First-principles data

| crystal | system | functional | remark | ε(+1/0) − E_VBM (monolayer WS2) [eV] |
|---|---|---|---|---|
| S on O's site near the interface of amorphous HfO2 on monolayer WS2 | 1.3 Å into the amorphous HfO2 from interface 1, at a site bonded to 3 Hf | TASK | one site in one model; a metastable level in HSE06; the same calculation in HSE06 missed its lab check | 0.11 |